DFT results

Ba₃GeO₅ (I4/mcm, No. 140) by r²SCAN (remark: has imaginary modes) => phonon ω_min (imaginary modes negative) -81 cm-1, maximum phonon wavenumber 774 cm-1, maximum ωLO(Γ) 774 cm-1
Zn₂MoO₄(SeO₃) (P2₁, No. 4), at 300 K by r²SCAN => lattice thermal conductivity along the a axis within a single 100 nm grain 1.2 W/m·K, phonon thermal conductivity in the b direction inside one 100 nm grain 0.96 W/m·K, κL along c in a single 100 nm grain 0.97 W/m·K